Experimentally, CaNdAlO4 (K2NiF4 type, I4/mmm) has a density of 5.52 g/cm³. CaNdAlO4 (#65) was studied in r2SCAN meta-GGA, where its density equals 5.56 g/cm³ and its energy above competing phases equals 21 meV/atom.

Bi2In2Se5 (P-3m1) was studied in r2SCAN+rVV10, where its density equals 7.09 g/cm³, its energy above competing phases equals 59 meV/atom, its cohesive energy equals 3.14 eV/atom and its states at Fermi level equals 0.16 per eV per atom.

Ti3CuAu2 (#51) was studied in r2SCAN meta-GGA, where its density equals 10.41 g/cm³, its energy above competing phases equals 34 meV/atom, its cohesive energy equals 4.47 eV/atom and its states at Fermi level equals 0.64 per eV per atom.

Within r2SCAN meta-GGA, La3NiBi (#62) is found to have a density of 7.28 g/cm³, an energy above competing phases of 74 meV/atom, a cohesive energy of 4.36 eV/atom and a states at Fermi level of 0.98 per eV per atom.

ScHf4O9(OH) (#29) was studied in r2SCAN meta-GGA, where its density equals 8.79 g/cm³, its energy above competing phases equals 23 meV/atom and its cohesive energy equals 7.30 eV/atom.

Within r2SCAN+rVV10, RbAgTe (P-1) is found to have a density of 5.04 g/cm³, an energy above competing phases of 39 meV/atom and a cohesive energy of 2.86 eV/atom.

NbRuSi2 (#71) was studied in r2SCAN meta-GGA, where its density equals 7.25 g/cm³, its energy above competing phases equals 38 meV/atom, its cohesive energy equals 6.15 eV/atom and its states at Fermi level equals 0.49 per eV per atom.

CdCO2I2 (#14) was studied in r2SCAN+rVV10, where its density equals 4.37 g/cm³, its energy above competing phases equals 26 meV/atom and its cohesive energy equals 3.96 eV/atom.

Sr8Ru15P16 (#115) was studied in r2SCAN meta-GGA, where its density equals 6.16 g/cm³, its energy above competing phases equals 26 meV/atom, its cohesive energy equals 5.20 eV/atom and its states at Fermi level equals 0.42 per eV per atom.

Within r2SCAN meta-GGA, Ti6Ge5 (Ibam) is found to have a density of 6.19 g/cm³, an energy above competing phases of 15 meV/atom, a cohesive energy of 5.02 eV/atom and a states at Fermi level of 0.84 per eV per atom.

Zr19TiSnSb12N3 (#1) was studied in r2SCAN meta-GGA, where its density equals 7.64 g/cm³, its energy above competing phases equals 42 meV/atom, its cohesive energy equals 5.44 eV/atom and its states at Fermi level equals 0.55 per eV per atom.

In experiments on CaF2 (CaF2 type, Fm-3m), the density is 3.18 g/cm³. Within r2SCAN meta-GGA, Ni2In-type calcium fluoride is found to have a density of 3.60 g/cm³ and an energy above competing phases of 191 meV/atom.

ZrGe2Si (#63) was studied in r2SCAN meta-GGA, where its density equals 6.19 g/cm³, its energy above competing phases equals 120 meV/atom, its cohesive energy equals 4.90 eV/atom and its states at Fermi level equals 0.25 per eV per atom.

K3Ni2IO9 (P63/mmc) was studied in r2SCAN+U, where its density equals 3.85 g/cm³ and its energy above competing phases equals 95 meV/atom.

Within DFT (PBEsol), HfPb (#129) is found to have a density of 12.63 g/cm³, an energy above competing phases of 122 meV/atom and a states at Fermi level of 0.70 per eV per atom.

Ta3V10S25 (#164) was studied in r2SCAN meta-GGA, where its density equals 4.24 g/cm³, its energy above competing phases equals 8 meV/atom, its cohesive energy equals 4.92 eV/atom and its states at Fermi level equals 0.15 per eV per atom.